First-principles data

Calculations on CO-adsorbed α-cristobalite SiO2 (101) surface, 4.9 single silanol groups/nm² (coverage 0.61 per nm², intact) with CCSD(T)-corrected RPA+rSE//r2SCAN+rVV10 (remark: this method missed its lab check) yield an E_ads (negative for stable adsorption) of -0.18 eV.
Calculations on aniline adsorbed on Si(100)-(2×1), with one NH2 and one H on each dimer, and every NH2 on the same side of the row (coverage 0.85 per nm², intact) with ωB97M-V//r2SCAN+rVV10 (remark: not checked against measurements) yield an E_ads (negative for stable adsorption) of -0.68 eV.
Calculations on CH3 adsorbed at the fluorinated (-111) face of monoclinic HfO2, 18.3 F per square nanometre (coverage 0.76 per nm², intact) with rev-vdW-DF2//r2SCAN+rVV10 (remark: not checked against measurements; the surface is metastable, as it has a lower form) yield an E_ads (negative for stable adsorption) of -0.26 eV.